Calculated properties

According to r²SCAN, WSi2 (C11b), (114)[1-10] symmetric tilt GB, Cu on Si site (Si substitutional site, 2.6 Å off the boundary plane, 1 solute/0.82 nm²) (remark: not checked against measurements) has a solute segregation energy, referenced to a substitutional site in bulk WSi2 (negative values favour segregation) of -0.26 eV. At the r²SCAN level, Cu_Si substitutional defect at the coincidence-site interface of tetragonal-phase WSi2(110) and Ta-terminated WC-structured TaN(0001) (solute replacing Si, d = 1.4 Å from the interface plane, solute density 1/0.71 nm⁻², coincidence cell 4:9, twist 0.2°, ε(TaN) = 3.1%, 2.3%) (remark: not checked against measurements; an idealized interface, with no sites tried inside the TaN) shows a solute segregation energy, referenced to a substitutional site in bulk WSi2 (negative values favour segregation) of -0.32 eV.